Simulation summary

| Crystal | Space group | Functional | V/N [Å³/atom] |
|---|---|---|---|
| rhombohedral CuAl4InO8 | No. 160 | r2SCAN | 10.0 |
| ZnCdSi2As4 | I-4 | BLYP | 24.8 |
| tetragonal CsNaMg2As2 | No. 99 | PBEsol | 28.3 |
| K2NiF4-type Rb2ZnF4 | No. 139 | HSE06 | 17.1 |